DFT results

With r²SCAN, we obtain for Au incorporated on the Zn sublattice (Au(Zn)) in wurtzite zinc oxide [No. 186] (defect charge of +1) a Bader charge of Zn (mean over 2 atoms 3.4 Å from the defect's centre) of 1.29 e, a Bader charge of Zn (mean over 2 atoms 3.5 Å from the defect's centre) of 1.28 e and a Bader charge of Zn (one atom 5.4 Å from the defect's centre) of 1.23 e. With B3LYP-D4/C-PCM, we obtain for the second intermediate in the aqueous cleavage of the Si-Si bond of SiH(OSiH3)2-SiH3 (a cluster model of silicon's native oxide) by HF (3 further explicit waters, etchant at 1 mol/L, associative path; at this point: with the bond broken and a new group on the center) a Si-Si distance (bond to the leaving group) of 4.072 Å, a Si-F distance (new bond) of 1.615 Å and an angle between the new bond and the bond to the leaving group of 171 degrees. Calculations on the band of the scissor of CH2 bonded to C and N (mixed with the antisymmetric deformation of CH3 bonded to C; the higher in wavenumber of 2 such; one mode per cell) at the reacting site after the step Hf(NEtMe)4 → Hf(NEtMe)3* + NEtMe* on clean β-Si3N4(0001) slab (in-plane cell area of 1.5 nm²) with PBEsol (remark: not checked against measurements; the product may have lower forms; rough, from few k-points) yield an infrared intensity (per cell, summed over both in-plane directions) of 1.3 km/mol. Calculations on substitutional B paired with a H interstitial defect (B(C)–H(i)) in carbon [No. 227] (charge 0, atom: C with 1 H at 1.13 Å, 3 C at 1.52 to 1.53 Å and 1 B at 1.87 Å, 1.1 Å from the defect) with r²SCAN ΔSCF (remark: such values missed their lab check) yield an initial-state part of the C 1s shift (relative to the perfect crystal) of 0.46 eV and a final-state (screening) part of the C 1s shift (relative to the perfect crystal) of -0.14 eV. With a collision-limit estimate on ωB97M-V//PBE0-D3(BJ), we obtain for the gas-phase reaction W(C6H6)2 → W(C6H6) + C6H6 (remark: not checked against measurements; a ground state's spin is unsure) a log10 of an upper bound on the high-pressure rate constant in s⁻¹ (200 °C) of -22.9, a log10 of an upper bound on the high-pressure rate constant in s⁻¹ (300 °C) of -15.5 and a log10 of an upper bound on the high-pressure rate constant in s⁻¹ (400 °C) of -10.2. Calculations on the reaction Hf(NMe2)4 → C8H23HfN4* + H* (by C-H scission; Hf(NMe2)4 = tetrakis(dimethylamido)hafnium) at a full inhibitor layer of methanethiol (bound by MeSH → CH3S* + ½ H2; 8.1 per nm²), less one molecule per cell, on clean (110) facet of W (A = 1.48 nm² per cell) with r²SCAN+rVV10 (remark: an unconfirmed saddle; the reference layer relaxed to a lower form) yield a reacting C-H distance at the transition state of 1.75 Å, a reacting H-W distance at the transition state of 2.05 Å and a reacting C-W distance at the transition state of 3.42 Å. With optB88-vdW//rev-vdW-DF2, we obtain for the reaction Al(CH3CH(CH2)CH3)3(g) + IrH(PF3)4(g) → IrAl(s) + 3 CH3C(CH2)CH3(g) + 4 PF3(g) + 2 H2(g) (remark: this method missed its lab check, putting depositions too far uphill) an electronic reaction energy of 2.31 eV, a reaction free energy with each gas at 1 bar (200 °C) of -3.41 eV, a reaction free energy with each gas at 1 bar (300 °C) of -4.46 eV and a reaction free energy with each gas at 1 bar (400 °C) of -5.49 eV. With PBEsol with a finer k-mesh on r²SCAN+rVV10 geometries, we obtain for a T-phase (P4mm) KNbO3 (001) layer between two grounded Al (001) contacts (17 cation planes thick, ending in NbO2, fcc Al strained to fit the film, abrupt single-domain model) (remark: the same calculation in r2SCAN+rVV10 missed its lab check; sensitive to the k-mesh; carriers spilled into the film in r2SCAN+rVV10, so barriers and fields reflect a pinned band edge, not the interface; includes any change in the interface's bonding) a change in the electron barrier on polarization switching (pointing away from the electrode minus toward it) of -0.02 eV. With ωB97M-V/SMD//B3LYP-D4, we obtain for the Zr(OH)3-NH2 + HCl reaction in water (Zr–N cleavage, cluster model of an oxidized Zr nitride surface) (3 additional explicit water molecules, 1 M preassociated etchant, incoming ligand binds to the metal first) (remark: this method missed its lab check; the metal has fewer neighbors than in many solids, so may react far more easily than its film; the metal may hold too few waters; ωB97M-V's barriers on metals are below measured ones) a gas-phase electronic part of the Gibbs energy barrier at 25 °C of 4.5 kJ/mol, a continuum solvation part of the Gibbs energy barrier at 25 °C of 49.2 kJ/mol, a zero-point part of the Gibbs energy barrier at 25 °C of 2.4 kJ/mol, a thermal enthalpy part of the Gibbs energy barrier at 25 °C of -2.4 kJ/mol and an entropic (-TΔS) part of the Gibbs energy barrier at 25 °C of 4.8 kJ/mol. Calculations on the etch step (*O)(*Si)(*SiH)SiF + HF(g) → (*O)(*Si)SiF2 + *SiH2 (HF breaking the Si-Si dimer bond; O inserted in one of its back bonds) on Si(100)-(2×1), with one H on each dimer atom (1.18 nm² cell) with r²SCAN+rVV10 (remark: not checked against measurements) yield an adsorption energy before reaction (negative if bound) of -0.37 eV and a reaction energy (from the separated reactants to the product) of -1.93 eV. With transition-state theory on optB88-vdW//r²SCAN+rVV10 (no better than guessing on published processes), we obtain for the initial uptake of trichloro(cyclopentadienyl)hafnium with no inhibitor on adsorbate-free Cu(111) paired with beta-Si3N4(0001) having 6.0 OH and 6.0 NH per square nanometre (gas-phase precursor at a pressure of 10 Pa) (remark: r2SCAN+rVV10 missed its lab check on sticking probabilities; first steps on ideal surfaces, not a film's selectivity; the limits are for a further step that takes 1 s or no time; the slab has a lower form; this approach missed its lab check on selectivity) a lower limit of log10 of the uptake rate on Cu(111) over that on hydroxylated Si3N4 (150 °C) of -5.6, a lower limit of log10 of the uptake rate on Cu(111) over that on hydroxylated Si3N4 (250 °C) of -6.8, a lower limit of log10 of the uptake rate on Cu(111) over that on hydroxylated Si3N4 (350 °C) of -7.6, a upper limit of log10 of the uptake rate on Cu(111) over that on hydroxylated Si3N4 (150 °C) of 3.3, a upper limit of log10 of the uptake rate on Cu(111) over that on hydroxylated Si3N4 (250 °C) of 3.6 and a upper limit of log10 of the uptake rate on Cu(111) over that on hydroxylated Si3N4 (350 °C) of 3.3. With ωB97M-V//ωB97X-D3(BJ), we obtain for the gas-phase dissociation InMe2F → InMeF + CH3 (remark: not checked against measurements) a bond dissociation energy at 0 K of 2.70 eV.